First-principles data

With ωB97M-V//ωB97X-D3(BJ), we obtain for the gas-phase reaction Al(CH3)3 + Si(OH)2(OSiH3)2 → Al(OSi(OH)(OSiH3)2)(CH3)2 + CH4 (second reactant: a molecular model of a geminal silanol; surface modeled: silica) (remark: not checked against measurements; the new group bends back onto the metal, which a surface may not allow) a ΔH of reaction at 298 K of -178.6 kJ/mol, a ΔG<sub>rxn</sub> (100 °C, 1 bar) of -154.8 kJ/mol, a ΔG<sub>rxn</sub> (200 °C, 1 bar) of -148.8 kJ/mol, a ΔG<sub>rxn</sub> (300 °C, 1 bar) of -142.8 kJ/mol and a ΔG<sub>rxn</sub> (400 °C, 1 bar) of -136.8 kJ/mol.
Calculations on loss of one H atom from adsorbed CHCHCHC to the surface, forming CHCHCC* and H*, on Al-terminated Al<sub>3</sub>Ti(110) with rev-vdW-DF2 (remark: not checked against measurements) yield a reaction energy for separately adsorbed reactants and products of 0.63 eV.
With LAK + Landauer transport, we obtain for the asymmetric (2 -1 2)/(3 -7 14) grain boundary with a misorientation of 39° in C11b WSi<sub>2</sub> (remark: the same calculation in r2SCAN missed its lab check on pure metals' clean boundaries; a lower structure may exist; sensitive to the cell, as the crystal has few channels) a specific resistance of 13.1 fΩ m², a mean electron reflectivity seen from the (2 -1 2) grain of 64.1 %, a mean electron reflectivity seen from the (3 -7 14) grain of 65.9 % and a Landauer conductance per unit cross-sectional area of 0.04961 ×10¹⁵ S/m².
With rev-vdW-DF2, we obtain for CH<sub>2</sub>OH(a) → HCHO(a) + H(a) on CoSi<sub>2</sub>(110)-Co/Si (remark: not checked against measurements) a reaction energy for separately adsorbed reactants and products of -0.67 eV.
Calculations on dissociative ionization of gas-phase TaH<sub>2</sub>Cl<sub>3</sub> by electron impact to give TaH<sub>2</sub>Cl<sub>2</sub>⁺ + Cl + 2e⁻ with r2SCAN-D4//ωB97X-D3(BJ) (remark: not checked against measurements) yield a thermochemical threshold at 0 K of 11.98 eV.
Calculations on the gas-phase reaction GeCl3(SH) → GeCl3 + SH with CCSD(T)//PBE0-D3(BJ) (remark: not checked against measurements) yield an enthalpy of bond dissociation at 298 K of 309.1 kJ/mol.
Calculations on the aqueous conversion of [Ca(NH2OH)(H2O)7]²⁺ (square antiprismatic, singlet, ligand bound by 1 O on N, protonated at amine N) to [Ca(NH2OH)(H2O)6]²⁺ (capped trigonal prismatic, singlet, ligand bound by 1 O on N, protonated at amine N) (balanced by liquid water; ligand, in any protonation state: hydroxylamine) with ωB97M-V/SMD//B3LYP-D4 with no outer waters (remark: not checked against measurements) yield a standard Gibbs free energy change at 25 °C of -3.7 kJ/mol.
With r2SCAN, we obtain for an In atom (bonded to 4 O; to 5 O without the defect; 2.40 Å from the defect) at an O vacancy holding one H (charge +1; as H on metal; the missing O was bonded to 1 In, 1 Ga and 1 Zn; nearest metals Ga at 1.6 Å, Zn at 2.0 Å, In at 2.4 Å, Zn at 3.5 Å and Zn at 3.7 Å) in amorphous In-Ga-Zn oxide (In:Ga:Zn = 2:1:2) (remark: not checked against measurements; a learned potential made the glass; without the cell's charged background, about 0.2 eV higher per unit of positive charge; with the core hole its sign may differ) an In 1s BE shift (initial state only) vs. mean In BE of the defect-free film of 0.29 eV and an initial-state contribution to the In 1s binding energy shift, referenced to the same atom with no defect present of 0.55 eV.
With PBEsol (partly with r2SCAN force constants) + T-matrix and Boltzmann transport, we obtain for Ga on Al's site in zinc-blende AlAs [F-43m] (neutral, 1e20 defects/cm³) (remark: the same calculation in r2SCAN missed its lab check) a mean defect scattering rate of 0.5 THz phonons of 0.0069 ns⁻¹, a mean defect scattering rate of 1 THz phonons of 0.15 ns⁻¹, a mean defect scattering rate of 1.5 THz phonons of 1.3 ns⁻¹, a mean defect scattering rate of 2 THz phonons of 14 ns⁻¹, a mean defect scattering rate of 3 THz phonons of 19 ns⁻¹ and a mean defect scattering rate of 4 THz phonons of 13 ns⁻¹.
Calculations on a Va<sub>O</sub>-F<sub>O</sub> pair in baddeleyite-type hafnium(IV) oxide (charge 0, spin 1/2, on the O site with 4 Hf at a mean 2.20 Å and the O site with 3 Hf at a mean 2.08 Å, about C1 symmetry, nucleus: F with 3 Hf at 2.13 to 2.26 Å, part of the defect, 2.21 Å from the atom with the most spin) with HSE06 (remark: in a test radical the isotropic part was over 25% off the all-electron value) yield a ¹⁹F principal hyperfine coupling constant (smallest in magnitude) of 9.15 MHz, an intermediate-magnitude principal value of the ¹⁹F hyperfine tensor of 10.1 MHz, a ¹⁹F principal hyperfine coupling constant (largest in magnitude) of 75.4 MHz and a core-electron contribution A<sub>1c</sub> to the ¹⁹F Fermi contact term of -12.3 MHz.
With rev-vdW-DF2, we obtain for *CH<sub>2</sub>N → *CH<sub>2</sub> + *N over Mo(110) (remark: this method missed its lab check) an activation energy from the adsorbed reactant of 0.96 eV.
With LC-ωPBE-D3(BJ)/SMD//B3LYP-D4, we obtain for the aqueous GaF<sub>2</sub>(H<sub>2</sub>O)-OGa(OH)<sub>2</sub>(H<sub>2</sub>O) + HF + H<sub>3</sub>O⁺ reaction (Ga–O cleavage, Ga<sub>2</sub>O<sub>3</sub> cluster model) (3 additional explicit water molecules, 1 M preassociated etchant, incoming ligand binds to the metal first) (remark: this method missed its lab check; includes the metal's uptake of water; the metal may hold too few waters; forms with a further bridge, which can be much lower, were left out) a complexation free energy at 25 °C (reactant complex minus separated reactants) of -26.7 kJ/mol, a ΔG‡(TS1) vs. separated reactants (Ga–F formation + H transfer, 25 °C) of -0.2 kJ/mol, an intermediate free energy referenced to the free reactants (bond not yet broken, entering group other than water bonded to the metal, 25 °C) of -44.6 kJ/mol, a free energy of the second transition state (Ga–O bond breaking) relative to the isolated reactants at 25 °C of -10.2 kJ/mol and a ΔG of the product complex vs. separated reactants (25 °C) of -28.6 kJ/mol.
Calculations on Na<sub>Ce</sub> in ceria (ceric oxide) (μ<sub>i</sub> = μ<sub>i</sub>(pure element) for every species) with r2SCAN with HSE06 band edges (remark: not checked against measurements) yield a defect formation energy with E<sub>F</sub> halfway between the VBM and CBM of 9.77 eV and an energetically most favorable charge state, Fermi level halfway between VBM and CBM of -3 e.
With ωB97M-V/C-PCM//B3LYP-D4 with no outer waters, we obtain for the formation of [Al(C<sub>4</sub>H<sub>2</sub>O<sub>4</sub>)(H<sub>2</sub>O)<sub>4</sub>]⁺ from [Al(H<sub>2</sub>O)<sub>6</sub>]³⁺ and C<sub>4</sub>H<sub>2</sub>O<sub>4</sub>²⁻ in aqueous solution with release of 2 H<sub>2</sub>O (ligand, in any protonation state: maleate) (remark: the same calculation in ωB97M-V/SMD missed its lab check) a log K for binding at 25 °C of 34.2.
Calculations on an In atom (neighbours O at 2.03, 2.09, 2.11, 2.22 and 2.26 Å; nearest metal Zn at 3.07 Å; 2.07 Å from the defect) at an O vacancy (charge +2; the missing O was bonded to 3 In; nearest metals In at 2.1 Å, In at 2.2 Å, In at 2.2 Å, Zn at 3.0 Å and In at 3.2 Å) in a-InGaZnO<sub>4</sub> with r2SCAN (remark: not checked against measurements; a learned potential made the glass; without the cell's charged background, about 0.2 eV higher per unit of positive charge; with the core hole its sign may differ) yield an In 1s BE shift (initial state only) vs. mean In BE of the defect-free film of 0.31 eV and an initial-state contribution to the In 1s binding energy shift, referenced to the same atom with no defect present of 0.46 eV.
With harmonic transition-state theory on r2SCAN+rVV10//rev-vdW-DF2, we obtain for cyclo[CH<sub>2</sub>CH<sub>2</sub>CH<sub>2</sub>CH<sub>2</sub>CH](ads) → cyclo[CH<sub>2</sub>CH<sub>2</sub>CH<sub>2</sub>CHCH](ads) + H(ads) on the Si-terminated (111) surface of C54-TiSi<sub>2</sub> (remark: the same calculation in rev-vdW-DF2 missed its lab check on barriers) a log10 of the forward rate constant in s⁻¹ at 200 °C of 0.4, a log10 of the forward rate constant in s⁻¹ at 300 °C of 2.6, a log10 of the forward rate constant in s⁻¹ at 400 °C of 4.2 and a lg(k<sub>rev</sub>/s⁻¹) at 300 °C, site-normalised, unit coverages of 5.8.
Calculations on Σ5 (310)[001] symmetric tilt grain boundary of Cu3Au-type Al<sub>3</sub>Sc with substitutional Al on Sc sites (number of solute atoms per unit GB area = 1.89 nm⁻²) with LAK + Landauer transport (remark: the same calculation in r2SCAN missed its lab check on pure metals' clean boundaries; may not be converged) yield a solute-induced increase in specific grain boundary resistance of -0.090 fΩ m², a specific resistance of 1.72 fΩ m², a ⟨R⟩, average electron reflection probability of 49.8 % and a Landauer conductance per unit cross-sectional area of 0.2894 ×10¹⁵ S/m².
With rev-vdW-DF2, we obtain for the reaction Co(acac)* + O* → Co* + CH3C(O)2CHC(CH3)O* on Co(0001) (acac: acetylacetonate) (remark: this method puts whole depositions too far uphill) a reaction energy for separately adsorbed reactants and products of 0.94 eV.
Calculations on the gas-phase dissociative electron attachment e⁻ + SnCl3(OtBu) → SnCl2(OtBu)⁻ + Cl with B2GP-PLYP-D3(BJ)//ωB97X-D3(BJ) (remark: not checked against measurements) yield a thermochemical threshold at 0 K of -0.22 eV.
With optB88-vdW on rev-vdW-DF2 geometries, we obtain for an ordered monolayer of the thiol C12H26S (R-SH → RS* + H*, R = dodecyl, H* on a surface anion) on clean alpha-Al<sub>2</sub>O<sub>3</sub> (0001) (2.56 × 10¹⁴ molecules/cm², 1 per cell) (remark: not checked against measurements) an average reaction energy per adsorbate (uncoated surface and gas as reference, negative = favourable) of -2.81 eV.
With r2SCAN, we obtain for H interstitial in 1:3:6 (In:Ga:Zn) amorphous In-Ga-Zn oxide (charge state -1, OH group bound to Ga (1.88 Å) and Zn (2.03 Å) through O, H···O distance to the next O 1.96 Å) (remark: a learned potential made the glass; this method's wavenumbers just missed their lab check) a calculated harmonic O-H stretch frequency of 3355 1/cm, a length of the O–H bond of 0.985 Å and a H Bader charge of 0.60 e.
Calculations on CHCHCHC* on Ir(211) with optB88-vdW//rev-vdW-DF2 (remark: the same calculation in rev-vdW-DF2 missed its lab check) yield a formation energy relative to CH<sub>4</sub>(g) and H<sub>2</sub>(g) of 3.19 eV.
With LAK ΔSCF on r2SCAN geometries, we obtain for an added O atom (bonded to 1 Ta at 1.99 Å and 2 Hf at 2.03 to 2.17 Å; 2.2 Å into the amorphous HfO2 from the electrode's outer plane) at interstitial O (2.2 Å into the amorphous HfO2 from the electrode's outer plane) in a stack of a-HfO<sub>2</sub> between two TaN(001) contacts (4.8 extra O/nm²) (remark: atoms' shifts narrowly missed their lab check; one small model of the interface; the stack has a lower, rebuilt form; the shift's zero is unsure by a few tenths of an eV) an O 1s binding energy shift with respect to the average in defect-free amorphous HfO<sub>2</sub> at 3–5.5 Å from the metal of -0.76 eV.
With r2SCAN-D4/SMD//B3LYP-D4 with no outer waters, we obtain for the aqueous conversion of [Fe(C6H5O3)(H2O)4]²⁺ (octahedral, sextet, ligand bound by 1 carbonyl O and 1 phenolic O) to [Fe(C6H6O3)(OH)(H2O)4]²⁺ (octahedral, sextet, ligand bound by 1 phenolic O, protonated at carbonyl O) (balanced by liquid water; ligand, in any protonation state: maltolate) (remark: not checked against measurements) a standard Gibbs free energy change at 25 °C of 25.8 kJ/mol.